DFT results

ZrCoPtIn (F-43m) was studied in DFT (r2SCAN), where its total DOS at the Fermi energy calculated with SOC equals 0.26 per eV per atom.
Within DFT (r2SCAN), Ta5Nb2Ni6 (R-3m) is found to have a total DOS at the Fermi energy calculated with SOC of 1.05 per eV per atom and a cohesive energy per atom with spin-orbit coupling (SOC) of 6.24 eV/atom.
TaPt14Cu (P4/mmm) was studied in DFT (r2SCAN), where its total DOS at the Fermi energy calculated with SOC equals 1.03 per eV per atom and its cohesive energy per atom with spin-orbit coupling (SOC) equals 5.45 eV/atom.
AgPbMnBr6 (P312) was studied in r²SCAN+U+rVV10, where its total DOS at the Fermi energy calculated with SOC equals 0.59 per eV per atom.
Ti3Co2Au (P4/mmm) was studied in DFT (r2SCAN), where its total DOS at the Fermi energy calculated with SOC equals 0.74 per eV per atom.
Within r²SCAN+rVV10, CaAu4Bi4 (I4/m) is found to have a total DOS at the Fermi energy calculated with SOC of 0.11 per eV per atom.
Within DFT (r2SCAN), HfZr2Ni3PdAs4 (Pm) is found to have a total DOS at the Fermi energy calculated with SOC of 0.15 per eV per atom.
Within DFT (r2SCAN), Hf2AlB6 (P6/mmm) is found to have a total DOS at the Fermi energy calculated with SOC of 0.15 per eV per atom and a cohesive energy per atom with spin-orbit coupling (SOC) of 6.52 eV/atom.
Within DFT (r2SCAN), Zr4SnC2S (P-6m2) is found to have a total DOS at the Fermi energy calculated with SOC of 0.37 per eV per atom.
AgSn2TeSe3 (R-3m) was studied in r²SCAN+rVV10, where its total DOS at the Fermi energy calculated with SOC equals 0.43 per eV per atom.
PuAuAs2 (P4/nmm) was studied in DFT (r2SCAN), where its total DOS at the Fermi energy calculated with SOC equals 0.64 per eV per atom.
Pt4GaAl3 (R3) was studied in DFT (r2SCAN), where its total DOS at the Fermi energy calculated with SOC equals 0.17 per eV per atom.